Calculated properties

Q: What does a calculation of effective masses (r2SCAN on HSE06's structure, without spin-orbit coupling) give for Ga<sub>3</sub>(SeO<sub>4</sub>)<sub>2</sub>F<sub>5</sub> in C2/c (remark: or more)?
A: The hole effective mass in the heaviest direction is 50 mₑ.

Task: estimate the DFT (r2SCAN) result for Y<sub>3</sub>InN<sub>4</sub> in I4/mmm.
Answer: hole effective mass in the heaviest direction 0.73 mₑ, VB1–VB2 splitting at the VBM 0.02 eV, minimum energy spacing between the highest and second-highest valence bands near the band edge 0.00 eV and magnitude of the exchange splitting of the valence band edge 0.00 eV